An O atom (bonded to C, and to Ru of the surface; accepting an H bond from O) of intact adsorbed acetylacetone (enol) on Ru(0001) (clean surface) (at a coverage of 0.99/nm²) was studied in RPBE ΔSCF on r2SCAN+rVV10 geometries (remark: its lab check passed, but had no case like this), where its O 1s core-level binding energy relative to EF (calibrated against one experimental peak) equals 531.12 eV.
Within DD-r2SCAN, V(O)–C(O) in beta-Ga₂O₃ (lowest-energy configuration for each charge state) (remark: its two charges lie on unlike sites or axes; not checked against measurements) is found to have an ε(2+/0) − Ev of 3.48 eV, a ∂(ε(+2/0) − E_VBM)/∂P of 8 meV/GPa and a pressure coefficient of the (+2/0) transition level relative to the conduction band, as depth below the CBM of 37 meV/GPa.
gaseous As(CF3)2⁻ (singlet, anion of: bis(trifluoromethyl)arsenic) was studied in ωB97X-D3(BJ), where its zero-point energy correction equals 0.735 eV.
gaseous CrOBr (name: bromooxochromium) was studied in binary-encounter-Bethe (BEB) theory on Hartree-Fock orbitals with an ωB97M-V threshold (remark: not checked against measurements; its ionization threshold is unsure; Hartree-Fock's electronic state may differ from DFT's), where its rate coefficient for ionization by electron impact (Maxwell–Boltzmann distribution, k_BT_e = 2 eV) equals 2.6e-16 m³/s, its rate coefficient for ionization by electron impact (Maxwell–Boltzmann distribution, k_BT_e = 3 eV) equals 2.1e-15 m³/s, its rate coefficient for ionization by electron impact (Maxwell–Boltzmann distribution, k_BT_e = 5 eV) equals 1.3e-14 m³/s and its rate coefficient for ionization by electron impact (Maxwell–Boltzmann distribution, k_BT_e = 10 eV) equals 6.2e-14 m³/s.
Within r2SCAN + Boltzmann transport (3- and 4-phonon and isotope scattering), α-Al2O3 (R-3c) (300 K, relaxation-time approximation) is found to have a phonon mean free path at 10% cumulative thermal conductivity of 6.5 nm, a phonon mean free path at 50% cumulative thermal conductivity of 54 nm and a phonon mean free path at 90% cumulative thermal conductivity of 660 nm.
the gas-phase reaction AlMe2(CH2SiMe3) → AlMe2 + CH2SiMe3 was studied in a collision-limit estimate on r2SCAN-D4//PBE0-D3(BJ) (remark: not checked against measurements), where its log₁₀ of the upper-bound high-pressure-limit rate coefficient in s⁻¹ at 200 °C equals -16.4, its log₁₀ of the upper-bound high-pressure-limit rate coefficient in s⁻¹ at 300 °C equals -10.1 and its log₁₀ of the upper-bound high-pressure-limit rate coefficient in s⁻¹ at 400 °C equals -5.6.
Within ωB97M-V//r2SCAN+rVV10, bis(dimethylamino)dimethylsilane adsorbed on methylated amorphous SiO2 (a model of SiOCH), with 2.8 Si-CH3 and 1.4 OH per nm² (1.45 nm² cell) (remark: not checked against measurements; one patch of a glass that a learned potential made; the slab may have a lower form) is found to have an energy of molecular adsorption, with negative values meaning bound of -0.90 eV.
Within DFT-r2SCAN, h-BN-like ZnO with 50% Mg substitution on the cation sublattice, layers constrained to be planar (epitaxially strained to the (0001) plane of the wurtzite phase at -1% biaxial strain, single Zn₂₄Mg₂₄O₄₈ SQS) (remark: not checked against measurements) is found to have a cell length a of 3.222 Å and a lattice constant c of 4.688 Å.
the gas-phase reaction SiI4 + HF → SiFI3 + HI was studied in PBE0-D3(BJ), where its absolute value of the TS imaginary frequency equals 208 cm⁻¹, its length of the F-H bond being cleaved at the first-order saddle point equals 1.039 Å, its length of the Si-I bond being cleaved at the first-order saddle point equals 2.860 Å, its transition-state I-H bond length (bond being formed) equals 2.017 Å and its transition-state Si-F bond length (bond being formed) equals 1.920 Å.
*SiBr → *Br + *Si on TiSi₂(111) (C54 phase, Si-terminated) was studied in r2SCAN+rVV10//rev-vdW-DF2 (remark: the same calculation in rev-vdW-DF2 missed its lab check), where its activation barrier relative to the adsorbed reactant equals 0.36 eV.
the gas-phase dissociative ionization e⁻ + InMe2(OCH2CF3) → InMe(OCH2CF3) + CH3⁺ + 2 e⁻ was studied in PBE0-D3(BJ)//ωB97X-D3(BJ) (remark: not checked against measurements), where its thermochemical threshold at 0 K equals 12.57 eV.
Within PBE0-D3(BJ)//ωB97X-D3(BJ), gaseous Sc(SiH3)3 (name: tris(silyl)scandium) (remark: not checked against measurements) is found to have a vertical IE of 8.36 eV, a first adiabatic ionization energy (cation relaxes to a rearranged structure) of 6.13 eV, an EA_vert of 1.81 eV, an electron affinity (adiabatic) of 2.16 eV and an anion vertical detachment energy of 2.34 eV.
interstitial hydrogen in amorphous gallium zinc oxide (Ga:Zn = 1:1) (structure 5, 162 atoms per cell) was studied in HSE06 (relaxed in HSE06) (remark: a learned potential made the glass; not checked against measurements; the RPA puts such levels lower in energy), where its E_CBM − ε(+1/-1) for the lowest-energy site at each q (hydride only at q = -1) equals -0.23 eV and its energy separation EC − ET for the +1/-1 transition between the lowest-energy sites of the two charge states equals -0.06 eV.
The reaction MoCl5 → MoCl4* + Cl* at a full inhibitor layer of bis(dimethylamino)dimethylsilane (bound by SiMe2(NMe2)2 + H* → SiC4H12N* + C2H7N; 2.3 per nm²), less one molecule per cell, on hydroxylated monoclinic ZrO₂ (-111) surface with a bridging OH density of 4.5 nm⁻² (surface cell area 1.33 nm², p = 10 Pa) was studied in transition-state theory on r2SCAN+rVV10 (remark: not checked against measurements; from a constrained structure, not a true saddle; in the adsorbed product the ligand only bridges to the surface; other bonds change too; with estimated vibrations), where its log10 kr (reverse reaction, kr in s⁻¹) at 400 °C equals 7.9.
Within optB88-vdW//rev-vdW-DF2, the reaction TiI4* + SiH3* → TiI3* + SiH3I* on Si-terminated TiSi(210) (axes b < c < a) (remark: the same calculation in rev-vdW-DF2 missed its lab check; close to its periodic image, so may depend on the cell's size) is found to have a transition-state energy relative to the separately adsorbed reactants of 0.37 eV.
the gas-phase reaction SiMe3(OEt) + HF → SiMe2F(OEt) + CH4 was studied in ωB97M(2)//PBE0-D3(BJ), where its ΔH_rxn at 298 K equals -160.3 kJ mol⁻¹.